Formula, Symmetry, System, Method, Result
monoclinic Ga2Al2In2Te5Se, "Cm, #8", uniaxial strain ε = +1.5% along [010], MACE-MPA-0+D3(BJ) (machine-learned potential), energy relative to the unstrained structure 1.068 meV per atom; tension-positive uniaxial stress 0.725 GPa
monoclinic C12H8AuN5O3, "C2, #5", ε_biax = +0.75% in the (001) plane, rVV10, energy relative to the unstrained structure 0.125 meV per atom; mean in-plane normal stress in the tension-positive convention 0.323 GPa